| Compound | Case | Theory | Remark | Ionization energy of occupied level 19, counted from the highest, degenerate levels grouped [eV] | Ionization energy of occupied level 20, counted from the highest, degenerate levels grouped [eV] | Ionization energy of occupied level 21, counted from the highest, degenerate levels grouped [eV] | Ionization energy of occupied level 22, counted from the highest, degenerate levels grouped [eV] | Ionization energy of occupied level 23, counted from the highest, degenerate levels grouped [eV] | Ionization energy of occupied level 24, counted from the highest, degenerate levels grouped [eV] |
|---|---|---|---|---|---|---|---|---|---|
| gaseous CoCp(C2H4) | name: (cyclopentadienyl)(ethylene)cobalt | G0W0@ωB97X-D3(BJ)//ωB97X-D3(BJ) | not checked against measurements | 14.7 | 14.7 | 16.0 | 17.2 | 17.7 | 19.4 |